formula  symmetry  case  method  remark  result
ZrTiV2Si2  P4mm  on the lattice of ZrTiTa2Si2  revTPSS  -  density of states within about 0.2 eV of the Fermi level 0.604 states/eV per atom
TaTiNbAu  P4mm  -  rSCAN  -  density of states within about 0.2 eV of the Fermi level 0.871 states/eV per atom; mean Fermi velocity 3.661 10⁵ m/s
Pd3Zn  P-6m2  on the lattice of Cu3Zn  optB86b-vdW  -  density of states within about 0.2 eV of the Fermi level 0.754 states/eV per atom; mean Fermi velocity 4.630 10⁵ m/s
TiNbAu  P4/nmm, No. 129  +1.6% uniaxial strain along [100]  r²SCAN+rVV10  -  density of states within about 0.2 eV of the Fermi level 0.852 states/eV per atom; energy relative to the unstrained cell 1.615 meV/atom; uniaxial stress, positive in tension 2.049 GPa
NbFePt2  P4/mmm  on the lattice of NbZnPt2  r²SCAN+rVV10  -  density of states within about 0.2 eV of the Fermi level 0.868 states/eV per atom; mean Fermi velocity 2.931 10⁵ m/s; spin polarisation near the Fermi level 3.23 %; largest spin moment on one atom 2.926 μB
Hf3NbPd2  P4mm  -  HSE06 hybrid DFT  -  density of states within about 0.2 eV of the Fermi level 0.519 states/eV per atom
ZrTiNbAu  P4mm, No. 99  -  r2SCAN meta-GGA  -  density of states within about 0.2 eV of the Fermi level 0.998 states/eV per atom
TiPtHg  P4/nmm, No. 129  on the lattice of TiPtAu  DFT (PBEsol)  -  density of states within about 0.2 eV of the Fermi level 0.930 states/eV per atom
La3Cd  Pm-3m  -  HSE06 hybrid DFT  doubtful  density of states within about 0.2 eV of the Fermi level 0.948 states/eV per atom; mean Fermi velocity 4.214 10⁵ m/s
Zn4AuCu  P4/mmm  -  vdW-DF2  -  density of states within about 0.2 eV of the Fermi level 0.265 states/eV per atom
ZrVB4  Immm, No. 71  on the lattice of TaVB4  DFT-LDA  -  density of states within about 0.2 eV of the Fermi level 0.319 states/eV per atom
B20 NiSi  -  -  WC  doubtful: the average over energy may be far from the value at the Fermi level itself, and can even change the other way  density of states within about 0.2 eV of the Fermi level 0.334 states/eV per atom
Hf2CrAuC  P4/mmm, No. 123  at 4 GPa  mBEEF  -  density of states within about 0.2 eV of the Fermi level 0.524 states/eV per atom
NbNi6Al  P-6m2  -  vdW-DF-cx  -  density of states within about 0.2 eV of the Fermi level 0.433 states/eV per atom
ZrNb2Mo3  P4/mmm, No. 123  -  r²SCAN+SOC  -  density of states within about 0.2 eV of the Fermi level 1.001 states/eV per atom
TiAlO3  R-3, No. 148  -  r²SCAN+D3(BJ)-ATM  -  density of states within about 0.2 eV of the Fermi level 0.387 states/eV per atom; spin polarisation near the Fermi level 100 %; largest spin moment on one atom 0.728 μB
Pd2Al  C2/m, No. 12  -  optB88-vdW  -  density of states within about 0.2 eV of the Fermi level 0.361 states/eV per atom
Y2RuNiZn  Imm2, No. 44  +2% biaxial strain in the (001) plane, other dimensions held  mBEEF  -  density of states within about 0.2 eV of the Fermi level 0.651 states/eV per atom
inverse Heusler Mn2RuSn  F-43m  -1.5% biaxial strain in the (111) plane, other dimensions held  DFT-LDA  -  density of states within about 0.2 eV of the Fermi level 1.888 states/eV per atom; mean Fermi velocity 1.263 10⁵ m/s; spin polarisation near the Fermi level -7.78 %; largest spin moment on one atom 2.845 μB
SrLa2InN  P4/mmm, No. 123  -  BLYP  -  density of states within about 0.2 eV of the Fermi level 0.607 states/eV per atom
CV2  P-3m1  -  r²SCAN+SOC  -  density of states within about 0.2 eV of the Fermi level 0.416 states/eV per atom
TiV4W  F-43m  +1% biaxial strain in the (001) plane  TM  -  density of states within about 0.2 eV of the Fermi level 1.589 states/eV per atom; energy relative to the unstrained cell 1.693 meV/atom; mean in-plane stress, positive in tension 2.118 GPa
Mg6AlGe  P4/mmm, No. 123  -  OFR2  -  density of states within about 0.2 eV of the Fermi level 0.415 states/eV per atom
RhPt3  I4/mmm, No. 139  -  DFT-LDA  -  density of states within about 0.2 eV of the Fermi level 1.897 states/eV per atom; mean Fermi velocity 3.465 10⁵ m/s
Fe2CoPtNi2  P4mm, No. 99  -  HISS  doubtful: the cell isn't fully relaxed  density of states within about 0.2 eV of the Fermi level 0.277 states/eV per atom; spin polarisation near the Fermi level -26.54 %; largest spin moment on one atom 3.434 μB
TiNiSi4  R-3m  -1.5% uniaxial strain along [11-20]  DFT-LDA  -  density of states within about 0.2 eV of the Fermi level 0.355 states/eV per atom; energy relative to the unstrained cell 1.704 meV/atom; uniaxial stress, positive in tension -2.591 GPa
ZrTa2Ti3  P4/mmm, No. 123  -  HSE06 hybrid DFT  -  density of states within about 0.2 eV of the Fermi level 0.787 states/eV per atom
AuYTe2  R3m, No. 160  on the lattice of AgYTe2  r²SCAN+D3(BJ)  -  density of states within about 0.2 eV of the Fermi level 0.046 states/eV per atom
TaTi3Ge2  I4mm  -  WC  -  density of states within about 0.2 eV of the Fermi level 0.761 states/eV per atom
Pd5Sn  R32, No. 155  on the lattice of Au5Sn  HSE06 hybrid DFT  -  density of states within about 0.2 eV of the Fermi level 0.439 states/eV per atom
BaSr2Cd  I4/mmm, No. 139  -  r²SCAN+SOC  -  density of states within about 0.2 eV of the Fermi level 0.975 states/eV per atom
LaNiO2  P4/mmm  -3% biaxial strain in the (100) plane  WC  -  density of states within about 0.2 eV of the Fermi level 0.320 states/eV per atom; mean Fermi velocity 4.838 10⁵ m/s; largest spin moment on one atom 0.000 μB; energy relative to the unstrained cell 24.85 meV/atom; mean in-plane stress, positive in tension -11.12 GPa